DFT results

DFT (r2SCAN) predicts that an In atom (bonded to 5 O; to 6 O without the defect; 2.56 Å from the defect) at an O vacancy (charge 0; the missing O was bonded to 4 In; nearest metals In at 1.9 Å, In at 2.2 Å, In at 2.6 Å, In at 2.7 Å and Zn at 3.2 Å) in a-In–Ga–Zn–O with cation ratio In:Ga:Zn = 2:1:1 (remark: such values missed their lab check, which had only other elements; a learned potential made the glass) has a ¹¹⁵In quadrupolar coupling constant C_Q of -84 MHz and an electric field gradient asymmetry parameter of 0.76.
DD-RSH-CAM predicts that Zr_Li in ferroelectric LN has an emission FWHM at 300 K for hole capture in charge state +2 of 0.67 eV.
transition-state theory on optB88-vdW//r²SCAN+rVV10 predicts that acetylacetone (enol) adsorbed on native copper oxide modeled as Cu2O(100) with 5.6 bridging OH nm⁻² (1.43 nm² cell, gas at 10 Pa) (remark: not checked against measurements) has a base-10 logarithm of the equilibrium fractional coverage of the intact adsorbate at 250 °C, without reactions of -5.5.
HSE06 on r²SCAN+rVV10 geometries predicts that Nb-site W at the (11-20) 180° domain boundary in R3c LiNbO3 (the Y wall, charge +1, defect at (0, 0, 0) of the non-polar parent's rhombohedral cell, one defect per 82 Å² of wall) (remark: not checked against measurements; uncorrected for its images' field, which can attract the wall) has an easier-direction activation barrier for a domain-wall step across the defect of 0.215 eV, a ΔE‡ of the domain-wall step through the defect, harder direction of 0.218 eV, an overall migration barrier of the domain wall past the defect in the easier direction of 0.225 eV and an overall migration barrier of the domain wall past the defect in the harder direction of 0.229 eV.
scalar-relativistic MP2 gives an isolated H⁰–Sn⁰ atom pair (lowest electronic state found, relative to the separate atoms) (remark: not checked against measurements) an E_int at R = 0.05 Å of 9349.9 eV, an E_int at R = 0.07 Å of 5837.3 eV, an E_int at R = 0.1 Å of 3391.0 eV, an E_int at R = 0.125 Å of 2343.1 eV, an E_int at R = 0.15 Å of 1706.3 eV and an E_int at R = 0.2 Å of 1014.7 eV.
rev-vdW-DF2 predicts that the band of the Si-O stretch of OH bonded to Si (mixed with the motion of the slab's own bonds; bend of OH bonded to Si; one mode per cell) at the reacting site after the step O-H* + SiHCl3 → O-SiHCl2* + HCl on amorphous SiO2 with 4.1 OH per nm² (1.5 nm² cell) (remark: such values missed their lab check in r2SCAN+rVV10; one small patch, and a learned potential made the glass; the product may have lower forms; less sure, as it couples to atoms that were held) has a harmonic normal-mode frequency of 938 cm^-1.
scalar-relativistic r²SCAN gives an isolated H⁰–Mo⁰ atom pair (lowest electronic state found, classical scattering by the repulsive part of the potential, by centre-of-mass energy) (remark: not checked against measurements) a σMT(E = 100 eV) of 1.09 Å², a σMT(E = 300 eV) of 0.513 Å², a σMT(E = 1000 eV) of 0.173 Å² and a σMT(E = 3000 eV) of 0.0544 Å².
DFT (r2SCAN) predicts that an In atom (neighbours O at 2.06, 2.12 and 2.12 Å; nearest metal In at 3.26 Å; 3.37 Å from the defect) with the most spin in its sphere at an O vacancy holding one H (charge 0; as H on metal; the missing O was bonded to 2 In and 1 Ga; nearest metals Ga at 1.9 Å, In at 2.2 Å, In at 2.3 Å, In at 3.4 Å and In at 3.5 Å) in amorphous In-Ga oxide (In:Ga = 2:1) (remark: a learned potential made the glass; this form is never the stable one in HSE06) has a s-orbital spin population in the atom's PAW sphere of 0.168 electrons, a p-orbital spin population in the atom's PAW sphere of 0.095 electrons and a d-orbital spin population in the atom's PAW sphere of 0.004 electrons.